## Ru, thin film exposing the (111) face, t ≈ 11 Å, outermost Ru atoms replaced with Ir
r2SCAN meta-GGA results
computed VBM–CBM gap: 0.0 eV

## 1T-HfSe2 in P-3m1
PBE0@PBE results
computed VBM–CBM gap: 1.7 eV
experimental value: band gap 1.13 eV (CdI2 type, indirect, optical absorption)

## (10-10)-oriented CoSiTi surface in P-62m, No. 189, 20.6 Å thick film
DFT-LDA results
computed VBM–CBM gap: 0.0 eV

## 4H-SiC in P63mc, (10-10) surface, 5.3 Å film, hydrogen-capped
HSE06@PBE results
computed VBM–CBM gap: 4.2 eV
experimental value: bulk SiC (4H, P63mc): band gap 3.26 eV (below 5 K)

## (110)-oriented tetragonal GeO2 surface, 15.7 Å thick film
HSE06@PBE results
computed VBM–CBM gap: 3.2 eV
experimental value: bulk GeO2 (rutile, P42/mnm): band gap 4.68 eV

## YCo2Ge2 in I4/mmm, (100) surface, 3.9 Å film
DFT (PBE) results
computed VBM–CBM gap: 0.0 eV

## GePdPt in P-62m, No. 189
DFT (PBE) results
computed VBM–CBM gap: 0.0 eV

## ordered AlAs0.75P0.25 in Pm, No. 6
DFT-LDA results
computed VBM–CBM gap: 0.2 eV